DFT results

We ran r2SCAN on tetragonal Gd3TiO [P-4m2, #115] (at the lattice parameters of Gd3ZrO) and found that its electronic DOS in a window of about ±0.4 eV centered on the Fermi energy is 0.956 states/eV per atom, its spin polarization ratio near the Fermi energy is 3.25 % and its maximum local spin moment is 7.159 μ_B.
When orthorhombic ordered Cs0.5Rb0.5Li2As [Pmm2, #25] is calculated with SG4, the θD from elastic constants is 216.8 K.